DFT results

crystal  space group  method  remark  ΔE_mix vs. P-1 SbI₃Cl₈ and P-1 SbI₃F₈ [meV atom⁻¹]
SbI₃Cl₃F₅  P1  PBE+D3(BJ)  doubtful: the cell and its end members may not have kept one structure  40.90
SbI3Cl5F3  P1  SevenNet-l3i5 (machine-learned potential)  doubtful: it includes the strain energy of another functional's geometry  14.44